| Compound | Space group | Theory | Result |
|---|---|---|---|
| Y6CoTe2 | Amm2 | r2SCAN+rVV10 | maximum spin moment within an atomic sphere 1.27 μ_B |
| Li3CeSc2Se6 | C2/m | r2SCAN | closest Li–Se contact distance 2.69 Å; closest Sc–Se contact distance 2.73 Å; closest Ce–Se contact distance 2.92 Å |
| TlHg2InF8 | P-1 | r2SCAN | number of 6s electrons per thallium atom in filled states 1.9; centroid of the occupied Tl 6s PDOS (E_VBM = 0) -1.92 eV; number of 6p electrons per thallium atom in filled states 0.4; centroid of the occupied Tl 6p PDOS (E_VBM = 0) -3.52 eV; number of 5d electrons per mercury atom in filled states 9.9; centroid of the occupied Hg 5d PDOS (E_VBM = 0) -5.14 eV |
| CaCo₄Te₄O₁₂Cl₂ | C2/c | r2SCAN+U+rVV10 shifted to the HSE06 gap | direct absorption edge (α = 1 μm⁻¹) 4.14 eV; theoretical onset energy in excess of the band gap E_g 0.18 eV; direct absorption edge (α = 10 μm⁻¹) 4.60 eV; linear absorption coefficient (direct transitions, 589 nm) 0.00 per μm; ideal solar cell efficiency for a 0.5 μm thick absorber with direct absorption only 0.0 % |
| Al₂MnHf₆ | P-62m | r2SCAN | total magnetic moment per atom 0.00 Bohr magnetons per atom |
| SnCr₂Na₂S₆ | C2/m | HSE06 | theoretical energy band gap 2.58 eV |
| FeMg₂Sc₂ | I4/mmm | r2SCAN | ρλ figure of merit along the worst transport axis 97.8 ×10⁻¹⁶ Ω m² |
| ZrZnCs₂S₄ | Fddd | r2SCAN+rVV10 | mean Bader charge on cesium atoms 0.83 e; mean Bader charge on zinc atoms 0.84 e; mean Bader charge on zirconium atoms 2.00 e; mean Bader charge on sulfur atoms -1.13 e |
| double perovskite IrCoLa₂O₆ | - | r2SCAN+U | electron mass 5° off the ab-plane normal 1.4 m_0; effective mass m_n* for electrons 5° away from the a axis 2.8 m_0; effective electron mass in the b direction 4.9 m_0 |
| AgIr₂Y₂ | Immm | r2SCAN | bulk elastic modulus 123 GPa |
| FeCuLa₂O₆ | C2/m | r2SCAN+U shifted to the HSE06 gap | static refractive index n(0) 2.82; ion-clamped dielectric constant 7.97; refractive index at a wavelength of 589 nm 4.28; Δn(λ → ∞) 0.099; Δn(589 nm) 0.820; direct absorption edge (α = 1 μm⁻¹) 1.90 eV |
| TmNiGe | Pnma | r2SCAN | density of states at the Fermi energy 0.49 per eV per atom |
| PtNa₂F₆ | P4₂/mnm | HSE06 | theoretical minimum direct band gap 4.93 eV; theoretical band gap including spin-orbit coupling 4.75 eV; theoretical spin-orbit-corrected direct band-gap energy 4.75 eV |
| AuZr₃CN | P-3m1 | r2SCAN | shear modulus of elasticity 74.0 GPa; Young's modulus of elasticity 196 GPa; Poisson ratio 0.32; mass per unit volume 8.94 g/cc; inverse volume compressibility 182 GPa; elastic anisotropy index Aᵁ 0.40 |
| Cs5KH6 | C2/m | r2SCAN+rVV10 | valence-band hole effective mass at an angle of 8° to a 0.85 m_0; hole effective mass at 8° from the normal to the ab plane 0.91 m_0; hole effective mass along b 0.92 m_0 |
| Zn₂Ru₂YC | P4/mmm | r2SCAN | principal EFG component V_zz at the Y site -4.10 ×10²¹ V/m²; quadrupole asymmetry parameter for yttrium 0.00; principal EFG component V_zz at the Ru site 9.46 ×10²¹ V/m²; quadrupole asymmetry parameter for ruthenium 0.43; magnitude of e²qQ/h at the Ru site 105 MHz; position of the highest-frequency peak in the ruthenium NQR spectrum 30.5 MHz |